Simulation summary

We ran r2SCAN on a neutral Ni-on-Co antisite defect in CuCoNiO4 [Imma] (28-atom cell) and found that its total magnetization of the cell is 1 μ_B and its max. atomic spin moment ms is 0.738 μ_B.

We ran r2SCAN+rVV10 on Y substituting for Bi (site 2 of 2) in GeBi4Te7 [P-3m1] (1 in 16) and found that its energy of substitution is -3.37 eV.

We ran HSE06 on Cl substituting for F in PdPbF6 [R-3] (1 in 24) and found that its calculated maximum bandgap in the neighbourhood of the Fermi energy is 3.169 eV and its calculated occupied-unoccupied gap is 3.169 eV.

When Cu8Sn [I4/mmm] is calculated with r2SCAN, the heat of formation is 0.04 eV atom⁻¹.

We ran optPBE-vdW on KNa2LaI6 [R3] (remark: doubtful) and found that its reciprocal of the direction-averaged inverse hole effective mass is 1.608 m_e.

We ran LDA on S substituting for As (next to 4 Ga) in Ga5Al3N6As2 [P3m1] (1 in 6) and found that its electronic DOS in a window of about ±0.4 eV centered on the Fermi energy is 0.086 states/eV per atom.

We ran HSE12s on the (11-20) surface of BeZn2Se2Te [P3m1] (4.0 Å film) and found that its calculated Eg is 3.68 eV.

When a neutral Mn-on-Mg antisite defect (next to 12 Mg) in Mg14MnGa [P-6m2] (48-atom cell) is calculated with PBEsol+DMFT, the largest long-lived d-shell local moment in the paramagnetic state is 3.394 μ_B and the largest unscreened (instantaneous) d-shell local moment is 3.498 μ_B.

When a neutral C vacancy defect (next to 6 Hf) in Hf3VC4 [Pm-3m] (32-atom cell, from the pure elements) is calculated with HSE06 (remark: doubtful: it includes the strain energy of another functional's geometry), the ΔEf is 1.85 eV.

We ran HSE06 on the (001) surface of Ta2Cr [I4/mmm] (9.7 Å film) (remark: doubtful: it includes the strain energy of another functional's geometry) and found that its γ_surf is 2.47 J m⁻².

When Y3In3SeS5 [Cm] is calculated with PBEsol, the mean interatomic distance between selenium and its 3 nearest neighbouring atoms is 2.866 Å and the mean interatomic distance between sulfur and its 3 nearest neighbouring atoms is 2.715 Å.

When the (010) surface of cobalt phosphosulfide (CoPS) [P2_1/c] (5.3 Å film) is calculated with r2SCAN, the mean nearest-neighbor separation is 2.143 Å, the extent of the slab's atomic coordinates along the surface normal is 4.085 Å and the shortest interatomic distance is 2.134 Å.

When the (10-10) surface of D019 Fe3Ga (13.2 Å film) is calculated with GAM (remark: doubtful: it includes the strain energy of another functional's geometry), the γ_surf is 1.97 J m⁻².

We ran N12 on the (11-20) surface of SrCu2Se2 [P-3m1] (8.2 Å film) and found that its ionization energy is 3.54 eV.

We ran PBEsol on the (001) surface of Zr8CN2 [C2/m] (4.9 Å film) and found that its workfunction is 3.85 eV.

We ran PBEsol on TiTaNiAu [P4mm] and found that its incompressibility is 194 GPa.

When the (001) surface of SrPdP [P2_13] (6.4 Å film) is calculated with HSE06, the workfunction is 3.81 eV.

When Bi substituting for Sn (site 2 of 3) in MgSn5Te6 [C2/m] (1 in 15) is calculated with r2SCAN, the a-axis lattice constant is 7.763 Å, the lattice constant b is 13.35 Å, the cell parameter along the c axis is 7.783 Å, the mean distance between the dopant and its 6 nearest neighbours is 3.186 Å and the ΔV/V (per-atom volumes) is 0.350 %.

When Zn8AgSe9 [R3m] (far pair) is calculated with PET-OMat-S+D3(BJ) (machine-learned potential), the pair interaction energy (negative = attractive) is 0.532 eV.

We ran PBEsol on Pb6CdTe7 [I4/mmm] and found that its a-axis lattice constant is 4.529 Å and its cell parameter along the c axis is 44.47 Å.

We ran r2SCAN-L on Ni substituting for vanadium in vanadium mononitride (VN) [I4_1md] (1 in 18) (remark: doubtful: it includes the strain energy of another functional's geometry) and found that its energy of substitution is 4.11 eV.

We ran vdW-DF2 on the (001) surface of stannic oxide (SnO2) [Pnma] (16.9 Å film) and found that its electron affinity is 6.81 eV. As measured, SnO2 (P42/mnm) has an electron affinity of 4.8 eV.

When LaZnNiGe2 [I-4m2] is calculated with PBEsol, the incompressibility is 106 GPa.

We ran r2SCAN on Sr3YPt8 [Cm] and found that its a-axis lattice constant is 9.538 Å, its lattice constant b is 5.507 Å and its cell parameter along the c axis is 9.502 Å.